First-principles data

HSE06 gives rhombohedral C in R-3m (under 3 GPa) a computed band gap of 0.00 eV. In experiments on C (diamond, Fd-3m) at ambient pressure, the band gap is 5.5 eV (298 K).
PBEsol gives cubic CaP6 in Pm-3m a density of states within about 0.2 eV of the Fermi level of 0.457 states/eV per atom.